Simulation summary

indium gallium oxide (amorphous, 1 In per 2 Ga), Ga atom (bonded to 5 O; to 4 O without the defect; 3.44 Å from the defect) at an O vacancy holding one H (charge +1; as H on metal; the missing O was bonded to 2 In and 2 Ga; nearest metals Ga at 1.8 Å, Ga at 2.2 Å, In at 2.3 Å, In at 2.7 Å and Ga at 3.5 Å) | r2SCAN (remark: not checked against measurements; a learned potential made the glass; includes a lasting rearrangement of the glass; without the cell's charged background, about 0.2 eV higher per unit of positive charge; with the core hole its sign may differ) | initial-state ΔBE(Ga 1s) vs. the Ga mean in the defect-free film -0.15 eV | Ga 1s binding energy shift without final-state effects, relative to the same atom in the absence of the defect -0.19 eV
reduced-density amorphous InGaZnO4 (ρ = 5.24 g cm⁻³), Ga atom (bonded to 4 O; 3.10 Å from the defect) at interstitial H (charge +1; as a hydroxyl; nearest metals In at 2.6 Å, In at 2.7 Å, Ga at 3.0 Å, Ga at 3.1 Å and Zn at 3.1 Å) | r2SCAN (remark: not checked against measurements; a learned potential made the glass; without the cell's charged background, about 0.2 eV higher per unit of positive charge; with the core hole its sign may differ) | initial-state ΔBE(Ga 1s) vs. the Ga mean in the defect-free film 0.29 eV | Ga 1s binding energy shift without final-state effects, relative to the same atom in the absence of the defect 0.24 eV
indium gallium oxide (amorphous, 1 In per 1 Ga), Ga atom (bonded to 4 O; 3.15 Å from the defect) at an O vacancy holding one H (charge +1; as H on metal; the missing O was bonded to 3 In; nearest metals In at 2.0 Å, In at 2.1 Å, In at 2.5 Å, Ga at 3.2 Å and In at 3.5 Å) | r2SCAN (remark: not checked against measurements; a learned potential made the glass; without the cell's charged background, about 0.2 eV higher per unit of positive charge; with the core hole its sign may differ) | initial-state ΔBE(Ga 1s) vs. the Ga mean in the defect-free film 0.32 eV | Ga 1s binding energy shift without final-state effects, relative to the same atom in the absence of the defect 0.07 eV
a-InGaZnO (In:Ga:Zn = 2:2:1), Ga atom (bonded to 5 O; to 4 O without the defect; 2.50 Å from the defect) at interstitial H (charge -1; as a hydroxyl; nearest metals Zn at 2.5 Å, Ga at 2.5 Å, In at 2.8 Å, Zn at 2.8 Å and In at 3.0 Å) | r2SCAN (remark: not checked against measurements; a learned potential made the glass; metals trap two of the electrons, and in HSE06 such forms are almost never as stable as charge +1; without the cell's charged background, about 0.2 eV higher per unit of positive charge; with the core hole its sign may differ) | initial-state ΔBE(Ga 1s) vs. the Ga mean in the defect-free film 0.10 eV | Ga 1s binding energy shift without final-state effects, relative to the same atom in the absence of the defect -0.21 eV
gallium zinc oxide (amorphous, 2 Ga per 1 Zn), Ga atom (with a share of the trapped electrons; neighbours O at 1.85, 1.88 and 1.93 Å; nearest metal Ga at 2.64 Å; 1.61 Å from the defect) at an O vacancy (charge 0; the missing O was bonded to 3 Ga; nearest metals Ga at 1.4 Å, Ga at 1.6 Å, Ga at 2.3 Å, Zn at 3.2 Å and Ga at 3.3 Å) | r2SCAN (remark: not checked against measurements; a learned potential made the glass; with the core hole its sign may differ) | initial-state ΔBE(Ga 1s) vs. the Ga mean in the defect-free film -0.06 eV | Ga 1s binding energy shift without final-state effects, relative to the same atom in the absence of the defect 0.14 eV
a-InGaZnO (In:Ga:Zn = 2:1:2), Ga atom (bonded to 4 O; 3.22 Å from the defect) at interstitial H (charge -1; as a hydroxyl; nearest metals Zn at 2.4 Å, Zn at 2.4 Å, Zn at 2.6 Å, In at 2.9 Å and In at 3.0 Å) | r2SCAN (remark: not checked against measurements; a learned potential made the glass; it may ionize in a larger cell; metals trap two of the electrons, and in HSE06 such forms are almost never as stable as charge +1; includes a lasting rearrangement of the glass; without the cell's charged background, about 0.2 eV higher per unit of positive charge; with the core hole its sign may differ) | initial-state ΔBE(Ga 1s) vs. the Ga mean in the defect-free film -0.14 eV | Ga 1s binding energy shift without final-state effects, relative to the same atom in the absence of the defect 0.09 eV
a-InGaZnO (In:Ga:Zn = 1:3:2), Ga atom (bonded to 4 O; 3.19 Å from the defect) at an O vacancy (charge +2; the missing O was bonded to 1 In and 2 Ga; nearest metals Ga at 2.3 Å, In at 2.3 Å, Ga at 2.8 Å, Ga at 3.2 Å and Ga at 3.2 Å) | r2SCAN (remark: not checked against measurements; a learned potential made the glass; without the cell's charged background, about 0.2 eV higher per unit of positive charge; with the core hole its sign may differ) | initial-state ΔBE(Ga 1s) vs. the Ga mean in the defect-free film 0.32 eV | Ga 1s binding energy shift without final-state effects, relative to the same atom in the absence of the defect 0.11 eV
a-InGaZnO (In:Ga:Zn = 1:4:1), Ga atom (bonded to 4 O; 3.43 Å from the defect) at interstitial H (charge +1; as a hydroxyl; nearest metals Ga at 2.5 Å, Ga at 2.5 Å, Ga at 2.7 Å, Ga at 2.7 Å and Ga at 2.8 Å) | r2SCAN (remark: not checked against measurements; a learned potential made the glass; without the cell's charged background, about 0.2 eV higher per unit of positive charge; with the core hole its sign may differ) | initial-state ΔBE(Ga 1s) vs. the Ga mean in the defect-free film -0.23 eV | Ga 1s binding energy shift without final-state effects, relative to the same atom in the absence of the defect 0.08 eV
amorphous Ga2O3, Ga atom (bonded to 4 O; 3.77 Å from the defect) at an O vacancy holding one H (charge -1; as H on metal; the missing O was bonded to 3 Ga; nearest metals Ga at 1.3 Å, Ga at 1.8 Å, Ga at 2.5 Å, Ga at 3.0 Å and Ga at 3.1 Å) | r2SCAN (remark: not checked against measurements; a learned potential made the glass; metals trap two of the electrons, and in HSE06 such forms are almost never as stable as charge +1; without the cell's charged background, about 0.2 eV higher per unit of positive charge; with the core hole its sign may differ) | initial-state ΔBE(Ga 1s) vs. the Ga mean in the defect-free film 0.53 eV | Ga 1s binding energy shift without final-state effects, relative to the same atom in the absence of the defect -0.14 eV
a-InGaZnO (In:Ga:Zn = 1:1:2), Ga atom (bonded to 4 O; 3.68 Å from the defect) at interstitial H (charge -1; as a hydroxyl; nearest metals Zn at 2.3 Å, Zn at 2.4 Å, In at 2.5 Å, Zn at 2.8 Å and Zn at 3.1 Å) | r2SCAN (remark: not checked against measurements; a learned potential made the glass; metals trap two of the electrons, and in HSE06 such forms are almost never as stable as charge +1; without the cell's charged background, about 0.2 eV higher per unit of positive charge; with the core hole its sign may differ) | initial-state ΔBE(Ga 1s) vs. the Ga mean in the defect-free film -0.29 eV | Ga 1s binding energy shift without final-state effects, relative to the same atom in the absence of the defect 0.05 eV
gallium zinc oxide (amorphous, 5 Ga per 1 Zn), Ga atom (bonded to 4 O; to 5 O without the defect; 2.39 Å from the defect) at an O vacancy holding one H (charge +1; as H on metal; the missing O was bonded to 3 Ga; nearest metals Ga at 1.8 Å, Ga at 2.2 Å, Ga at 2.4 Å, Ga at 3.3 Å and Ga at 3.5 Å) | r2SCAN (remark: not checked against measurements; a learned potential made the glass; without the cell's charged background, about 0.2 eV higher per unit of positive charge; with the core hole its sign may differ) | initial-state ΔBE(Ga 1s) vs. the Ga mean in the defect-free film 0.45 eV | Ga 1s binding energy shift without final-state effects, relative to the same atom in the absence of the defect 0.60 eV
a-InGaZnO (In:Ga:Zn = 1:3:6), Ga atom (bonded to 4 O; 2.25 Å from the defect) at interstitial H (charge -1; as H on metal; nearest metals Ga at 1.6 Å, Ga at 2.3 Å, Zn at 2.6 Å, Zn at 3.1 Å and Zn at 3.3 Å) | r2SCAN (remark: not checked against measurements; a learned potential made the glass; usually not the lowest form at this charge; without the cell's charged background, about 0.2 eV higher per unit of positive charge; with the core hole its sign may differ) | initial-state ΔBE(Ga 1s) vs. the Ga mean in the defect-free film 0.07 eV | Ga 1s binding energy shift without final-state effects, relative to the same atom in the absence of the defect 0.03 eV
a-InGaZnO (In:Ga:Zn = 3:2:1), Ga atom (bonded to 5 O; to 6 O without the defect; 2.34 Å from the defect) at an O vacancy holding one H (charge -1; as H on metal; the missing O was bonded to 2 In and 2 Ga; nearest metals In at 2.0 Å, In at 2.3 Å, Ga at 2.3 Å, Ga at 2.3 Å and In at 2.9 Å) | r2SCAN (remark: not checked against measurements; a learned potential made the glass; it may ionize in a larger cell; metals trap two of the electrons, and in HSE06 such forms are almost never as stable as charge +1; without the cell's charged background, about 0.2 eV higher per unit of positive charge; with the core hole its sign may differ) | initial-state ΔBE(Ga 1s) vs. the Ga mean in the defect-free film -0.25 eV | Ga 1s binding energy shift without final-state effects, relative to the same atom in the absence of the defect 0.23 eV
amorphous In-Ga-Zn oxide (In:Ga:Zn = 4:2:3), Ga atom (bonded to 4 O; 3.19 Å from the defect) at interstitial H (charge -1; as H on metal; nearest metals Zn at 1.7 Å, Zn at 1.8 Å, In at 2.4 Å, In at 3.2 Å and Ga at 3.2 Å) | r2SCAN (remark: not checked against measurements; a learned potential made the glass; usually not the lowest form at this charge; includes a lasting rearrangement of the glass; without the cell's charged background, about 0.2 eV higher per unit of positive charge; with the core hole its sign may differ) | initial-state ΔBE(Ga 1s) vs. the Ga mean in the defect-free film 0.24 eV | Ga 1s binding energy shift without final-state effects, relative to the same atom in the absence of the defect -0.03 eV
a-InGaZnO (In:Ga:Zn = 2:1:1), Ga atom (bonded to 4 O; 3.34 Å from the defect) at an O vacancy holding one H (charge +1; as H on metal; the missing O was bonded to 1 In, 1 Ga and 1 Zn; nearest metals Ga at 1.8 Å, In at 2.3 Å, Zn at 2.6 Å, Ga at 3.3 Å and Zn at 3.5 Å) | r2SCAN (remark: not checked against measurements; a learned potential made the glass; without the cell's charged background, about 0.2 eV higher per unit of positive charge; with the core hole its sign may differ) | initial-state ΔBE(Ga 1s) vs. the Ga mean in the defect-free film 0.13 eV | Ga 1s binding energy shift without final-state effects, relative to the same atom in the absence of the defect 0.04 eV
indium gallium oxide (amorphous, 1 In per 5 Ga), Ga atom (bonded to 4 O; 3.85 Å from the defect) at an O vacancy holding one H (charge +1; as H on metal; the missing O was bonded to 3 Ga; nearest metals Ga at 1.8 Å, Ga at 1.8 Å, Ga at 2.2 Å, Ga at 3.5 Å and Ga at 3.9 Å) | r2SCAN (remark: not checked against measurements; a learned potential made the glass; without the cell's charged background, about 0.2 eV higher per unit of positive charge; with the core hole its sign may differ) | initial-state ΔBE(Ga 1s) vs. the Ga mean in the defect-free film 0.59 eV | Ga 1s binding energy shift without final-state effects, relative to the same atom in the absence of the defect 0.16 eV
amorphous In-Ga-Zn oxide (In:Ga:Zn = 1:2:1), Ga atom (bonded to 4 O; 2.87 Å from the defect) at an O vacancy holding one H (charge +1; as H on metal; the missing O was bonded to 1 In, 2 Ga and 1 Zn; nearest metals Zn at 1.9 Å, In at 2.0 Å, Ga at 2.4 Å, Ga at 2.9 Å and Ga at 3.2 Å) | r2SCAN (remark: not checked against measurements; a learned potential made the glass; includes a lasting rearrangement of the glass; without the cell's charged background, about 0.2 eV higher per unit of positive charge; with the core hole its sign may differ) | initial-state ΔBE(Ga 1s) vs. the Ga mean in the defect-free film -0.08 eV | Ga 1s binding energy shift without final-state effects, relative to the same atom in the absence of the defect 0.12 eV
gallium zinc oxide (amorphous, 1 Ga per 1 Zn), Ga atom (bonded to 4 O; 2.54 Å from the defect) at interstitial H (charge +1; as a hydroxyl; nearest metals Ga at 2.4 Å, Ga at 2.5 Å, Ga at 2.5 Å, Zn at 2.6 Å and Zn at 2.7 Å) | r2SCAN (remark: not checked against measurements; a learned potential made the glass; without the cell's charged background, about 0.2 eV higher per unit of positive charge; with the core hole its sign may differ) | initial-state ΔBE(Ga 1s) vs. the Ga mean in the defect-free film 0.43 eV | Ga 1s binding energy shift without final-state effects, relative to the same atom in the absence of the defect 0.42 eV
a-InGaZnO (In:Ga:Zn = 4:1:1), Ga atom (bonded to 4 O; 2.46 Å from the defect) at interstitial H (charge +1; as a hydroxyl; nearest metals Ga at 2.5 Å, In at 2.5 Å, In at 2.5 Å, Zn at 2.7 Å and In at 3.3 Å) | r2SCAN (remark: not checked against measurements; a learned potential made the glass; without the cell's charged background, about 0.2 eV higher per unit of positive charge; with the core hole its sign may differ) | initial-state ΔBE(Ga 1s) vs. the Ga mean in the defect-free film -0.14 eV | Ga 1s binding energy shift without final-state effects, relative to the same atom in the absence of the defect 0.17 eV
indium gallium oxide (amorphous, 2 In per 1 Ga), Ga atom (neighbours O at 1.82, 1.82, 1.83 and 1.95 Å; nearest metal In at 3.08 Å), defect-free quenched configuration #2 | r2SCAN (remark: not checked against measurements; a learned potential made the glass) | initial-state ΔBE(Ga 1s) vs. the Ga mean in the defect-free film -0.02 eV